DFT results

Within hybrid DFT (HSE06), an O–Si defect pair (O<sub>i</sub>–Si<sub>Ga</sub>) in β-Ga<sub>2</sub>O<sub>3</sub> in C2/m (in its lowest form at each charge) (remark: it may have changed its form; not checked against measurements) is found to have a CTL (+1/-1) referenced to the valence band edge, -2% in-plane biaxial strain on (001) of 2.929 eV.
A vacancy–Cl defect pair (V<sub>O</sub>–Cl<sub>O</sub>) in monoclinic ZrO<sub>2</sub> in P2<sub>1</sub>/c (in its lowest form at each charge) was studied in hybrid DFT (HSE06) (remark: the supercell may bias an open shell's anisotropy; its two charges lie on unlike sites or axes; a charge isn't stable at this strain; not checked against measurements), where its CTL (+3/+2) referenced to the valence band edge, -2% in-plane biaxial strain on (001) equals 4.075 eV.
Within hybrid DFT (HSE06), a vacancy of O next to interstitial H in α-Al2O3 in R-3c (in its lowest form at each charge) (remark: it may have changed its form; not checked against measurements) is found to have a CTL (-1/-3) referenced to the valence band edge, -2% in-plane biaxial strain on (001) of 7.916 eV.
An Au atom occupying an Al lattice site in wurtzite AlN (in its lowest form at each charge) was studied in hybrid DFT (HSE06) (remark: it may have changed its form; not checked against measurements), where its CTL (0/-1) referenced to the valence band edge, -2% in-plane biaxial strain on (001) equals 2.380 eV.